Computed values

Task: estimate the DFT-PBEsol result for rhombohedral HgNa2Cs2Sb2 in R-3m (remark: without LO-TO splitting).
Answer: highest Γ-point phonon frequency 195 cm^-1